Computed values

## ZrTa2Nb3 intermetallic (P4/mmm), (110)-oriented surface, 4.7 Å slab
AM05 results
remark: doubtful: it includes the strain energy of another functional's geometry
surface energy γ: 2.3 J m⁻²

## Ta2NbWC4 (R3m)
PET-OMAD-S (machine-learned potential) results
K0: 310 GPa

## Co5Ga6 intermetallic (Immm)
PBEsol results
lowest zone-center optical phonon frequency (negative if imaginary): 103.0 cm^-1

## NiSnBi intermetallic (R-3m), (11-20)-oriented surface, 8.5 Å slab
HSE06 results
theoretical band gap: 0.0 eV